When the reaction O-Ni(iPr-amd)* + H2O + H2O → O-Ni(OH)* + HiPr-amd + H2O (co-reactant's ligand exchange; following O-H* + Ni(iPr-amd)2 → O-Ni(iPr-amd)* + HiPr-amd; the grafted Ni is bonded to one O and one OH of the surface; iPr-amd = N,N'-diisopropylacetamidinato) on hydroxylated α-cristobalite SiO2(101) with 4.9 single silanols per nm² (1.63 nm² cell) is calculated with r2SCAN+rVV10 (remark: the reference surface isn't in its lowest form; the reference surface relaxed to a lower form), the length of the newly formed Ni-O bond in the product is 1.79 Å.